DFT results

Task: estimate the PBEsol result for a single Cu adatom on In-substituted Ru(0001) (In in 1/4 of the top layer) (remark: the added element's arrangement is assumed).
Answer: shortest adatom–Ru bond length at the saddle point of the hop with the lowest activation energy 2.33 Å, height above the topmost atom of the clean surface at the saddle point of the lowest-barrier hop 1.51 Å, Bader charge at the saddle point of the lowest-barrier hop 0.02 e and unsigned Hirshfeld spin moment of the adatom in the transition state for the easiest hop 0.00 μB